Formula & Space group & Case & Method & Remark & Result \\
\hline
MgCd$_{2}$ZnO$_{4}$ & Pm & neutral native O interstitial, supercell size: 32 atoms & HSE06@PBE & - & computed width of the largest electronic gap close to E$_{F}$ 2.114 eV; computed E$_{gap}$ (HOMO-LUMO) 2.114 eV \\
YScTaNbO$_{8}$ & P2 & - & GW (G0W0@PBE) & - & computed bandgap 5.46 eV \\
SnSi$_{4}$C$_{5}$ & P3m1 & neutral vacant Si site (site 3 of 4), supercell size: 30 atoms & PBE+D3 & doubtful: the moment doesn't fit the electron count, so bands are partly filled on this k-mesh & net spin magnetization integrated over the cell 0.844 Bohr magnetons; highest spin moment of any atom 0.285 Bohr magnetons \\
MgZn$_{5}$Te$_{6}$ & P1 & neutral vacant Te site (site 6 of 6), supercell size: 24 atoms & HSE06@PBE & - & computed width of the largest electronic gap close to E$_{F}$ 1.787 eV; computed E$_{gap}$ (HOMO-LUMO) 1.787 eV \\
Sr2ZrSnO6 & I4/m & - & r2SCAN & doubtful & harmonic average of the effective mass of holes over crystal directions 2.265 mₑ \\
NbMo & Cmmm & (010) surface plane, 11.4 Å thick film & PET-OMat-S (machine-learned potential) & - & γ$_{surf}$ 2.38 J m⁻² \\
Te-I & - & substitutional Bi impurity, 1 out of 27 & RPBE & doubtful: it includes the strain energy of another functional's geometry & substitutional energy -0.15 eV \\
W$_{2}$Mo$_{2}$SeS$_{3}$Te$_{4}$ & - & sheet & r2SCAN & - & harmonic average of the effective mass of holes over crystal directions 4.835 mₑ; enthalpy of mixing from the two-dimensional end members WMoS$_{2}$Te$_{2}$ and WMoSe$_{2}$Te$_{2}$ of the same structure type -1.816 meV per atom \\
Mo2Co & I4/mcm & - & EAM (force field) & - & cell volume per atom 14.3 A^3/atom \\
Al$_{4}$TeSe$_{2}$S & P3m1 & I substitutional on Se (site 2 of 2), 1 out of 8 & r2SCAN+D3(BJ) & doubtful & net spin magnetization integrated over the cell 1 Bohr magnetons \\
HfZrO4 & P21/m & - & PBE0@PBE & - & computed lowest direct bandgap 7.072 eV \\
HfZrN$_{2}$ & P4/nmm & neutral vacant Zr site, supercell size: 32 atoms & PBEsol & - & electronic density of states near the Fermi level (within about 0.4 eV) 0.262 states/eV per atom \\
TaPO5 & P4/nmm & (100) surface, 16.2 Å film & PBEsol & - & average nearest-neighbor distance ⟨d$_{NN}$⟩ 1.630 Å; film thickness measured between the outermost atomic centers 15.69 Å; minimum atomic pair distance r$_{min}$ 1.470 Å \\
TiGeO$_{4}$ & Cmmm & (100) surface plane, 9.6 Å thick film & PW91 & - & electron affinity (EA) 6.48 eV \\
sudovikovite (PtSe$_{2}$) & - & Sn substitutional on Pt, +2.4% (0001) epitaxial strain, dopant fraction 1/9 & PBE & - & electronic density of states near the Fermi level (within about 0.4 eV) 0.277 states/eV per atom \\
TiMoS$_{4}$ & P-6m2 & neutral interstitial H, supercell size: 24 atoms & LDA & - & electronic density of states near the Fermi level (within about 0.4 eV) 0.246 states/eV per atom \\